Simulation summary

clean Ru(10-10), ordered monolayer of the amine C6H7N (R-NH2 → RNH2*, R = phenyl) by optB88-vdW on rev-vdW-DF2 geometries (remark: this kind of calculation missed its lab check; at one density or more, a ring has leant over, and binds through its carbons) → packing density with the lower energy per molecule (3.49 vs. 4.36) 3.49 molecules/nm²
CaO in the rock-salt structure with Zn occupying 4 of the 16 Ca sites in the cell, stress-free P1 structure, one SQS configuration by r2SCAN+rVV10 (remark: not checked against measurements; functionals give different space groups) → proportion of the valence band edge derived from oxygen states 0.84, proportion of the valence band edge derived from zinc states 0.14, normalized projection of the CBM onto Zn atoms 0.38, normalized projection of the CBM onto Ca atoms 0.32, normalized projection of the CBM onto O atoms 0.30
baddeleyite (ZrO2), carbon incorporated on the oxygen sublattice paired with strontium incorporated on the zirconium sublattice, charge -1, spin 1/2, on the O site with 3 Zr at a mean 2.09 Å, about C1 symmetry, nucleus: O with 3 Zr at 2.04 to 2.16 Å, 2.73 Å from the atom with the most spin by r2SCAN on HSE06 geometries (remark: the sign means little, as η is near 1) → electric quadrupole interaction constant eQV_zz/h of O-17 0.38 MHz
clean GaAs(110), C atom (bonded to 3 H and Si; one of 2 alike) of intact adsorbed SiMe2(NMe2)2, 0.74 nm⁻² coverage by PBEsol ΔSCF on r2SCAN+rVV10 geometries (remark: its lab check passed, but had no case like this) → EB(C 1s) (adsorbate-free surface E_vac = 0, calibrated to one experimental line) 289.57 eV
bare (010) surface of β-Ga2O3, band of the antisymmetric N-C stretch of CH3 bonded to N (mixed with the skeletal bend at Ga bonded to N and three O; one mode per cell) at the reacting site after the step SiMe3(NMe2) → SiMe3* + NMe2*, slab model with a cell area of 1.4 nm² by r2SCAN+rVV10 (remark: the product may have lower forms) → average interatomic distance in the bonds that stretch 1.489 Å, longitudinal Cartesian force constant between the bonded atoms 16.5 eV/Å², portion of the band attributable to the stated motion 75 %
SiH4(ads) → SiH3(ads) + H(ads) on acetylacetonate-covered Mo(110) (1.7 ligands/nm²), 1.75 nm² cell, acac: acetylacetonate by r2SCAN+rVV10//rev-vdW-DF2 (remark: the same calculation in rev-vdW-DF2 missed its lab check on clean surfaces' barriers; an adsorbed state may be short-lived; the search may have missed a lower arrangement of the layer; no saddle, as the path falls straight to the products) → E_max(proposed path) − E(separately adsorbed products) 0.71 eV
(101) surface of α-cristobalite SiO2 with 4.9 Q³ silanols/nm², band of the bend of OH bonded to Si (mixed with the Si-O stretch of OH bonded to Si; motion of the slab's own bonds; 2 modes per cell) at the reacting site after the step O-MoOCl3* + H → O-MoOCl2* + HCl (earlier: MoOCl4 binds at O-H and loses Cl as HCl), slab model with a cell area of 1.6 nm² by r2SCAN+rVV10 (remark: not checked against measurements; the product may have lower forms) → surface-normal component of the infrared intensity per cell 290 km/mol
clean W(100), one impact of a neutral 25 eV He atom, incidence ⊥ surface, two top-layer W atoms 1.86 and 1.91 Å off the incident axis, slab T = 0 K, depth from the top host atom (+ below, − above) by r2SCAN molecular dynamics (remark: one trajectory, not a mean) → projectile KE after 276.2 fs 0.61 eV
cubic AlRh in Pm-3m, no. 221, vacancy-mediated migration of silver, on the Al sublattice, in a pair with one Al vacancy by RPBE on r2SCAN geometries (remark: the same calculation in r2SCAN missed its lab check) → Ea for diffusion at constant cv 2.40 eV
gas-phase oxidative addition of CH4 to Ru(PF3)4 to form RuH(CH3)(PF3)4 by ωB97X-D3(BJ) → interatomic distance of the former C–H bond in the product 2.69 Å, Mayer bond order of the broken C-H bond in the product 0.00, product Ru-C bond length (bond formed by the reaction) 2.20 Å, Mayer bond order (MBO) of the newly formed Ru–C bond in the product 0.83, product Ru-H bond length (bond formed by the reaction) 1.63 Å, Mayer bond order (MBO) of the newly formed Ru–H bond in the product 0.79
gaseous V(OiPr)2, name: diisopropoxovanadium by G0W0@ωB97X-D3(BJ)//ωB97X-D3(BJ) (remark: not checked against measurements) → negative of the energy of occupied level 7 relative to vacuum, counted from the highest, degenerate levels grouped 13.1 eV, negative of the energy of occupied level 8 relative to vacuum, counted from the highest, degenerate levels grouped 13.7 eV, negative of the energy of occupied level 9 relative to vacuum, counted from the highest, degenerate levels grouped 13.8 eV, negative of the energy of occupied level 10 relative to vacuum, counted from the highest, degenerate levels grouped 14.7 eV, negative of the energy of occupied level 11 relative to vacuum, counted from the highest, degenerate levels grouped 15.3 eV, negative of the energy of occupied level 12 relative to vacuum, counted from the highest, degenerate levels grouped 16.0 eV
an extra C atom in amorphous Mo2C, in one cell, at the highest saddle of the easiest endless path, with nearby atoms Mo 1.91, Mo 1.98, Mo 2.14, Mo 2.15, C 2.18 Å away, without zero-point energy by r2SCAN (remark: not checked against measurements; exchange with the host's own atoms wasn't searched, and may be easier; for H in metallic glasses such barriers are mostly above the measured ones; a learned potential made the glass) → permeation activation energy per atom relative to diamond 2.35 eV, activation energy for diffusion Qd 2.91 eV
amorphous In2O3 (a-In2O3), O atom (bonded to 4 In at 2.15 to 2.28 Å), pristine, quenched model 5 by r2SCAN (remark: such values missed their lab check; a learned potential made the glass) → ¹⁷O quadrupolar coupling constant C_Q 3.19 MHz, η (EFG) 0.37
the gas-phase protolysis HfF4 + CH3CH(CH3)OH → Hf(CH3CH(CH3)O)F3 + HF by r2SCAN-D4//ωB97X-D3(BJ) (remark: the same calculation in ωB97M-V missed its lab check on transition metals' reaction enthalpies) → H(products) − H(reactants) at 298 K 31.5 kJ/mol
HCOOH(ads) → CHOH(ads) + O(ads) on acetylacetonate-covered Ir(111) (3.1 ligands/nm²), 1.61 nm² cell, acac: acetylacetonate by RPBE//rev-vdW-DF2 (remark: the layer rearranges into a lower form than its reference; the layer has a lower arrangement that the search missed; counts from the reactant's rearranged layer; the top may be too high, as its layer is in a higher form than the reactant's; the search may have missed a lower arrangement of the layer) → Ea from the adsorbed reactant 3.08 eV, reverse activation energy relative to the separately adsorbed products 0.79 eV
cubic C in Fd-3m, no. 227, substitutional aluminum paired with substitutional sulfur, charge 0, spin 1/2, about Cs symmetry, nucleus: C with 4 C at 1.51 to 1.58 Å, 2.43 Å from the atom with the most spin, mean of 2 alike by HSE06 → A_iso(¹³C) 25.0 MHz, b(¹³C) (where A∥ = a + 2b) -0.80 MHz, spin-up minus spin-down electron count in the atom's Voronoi cell 0.011 electrons, PAW-sphere s spin population of the atom 0.003 electrons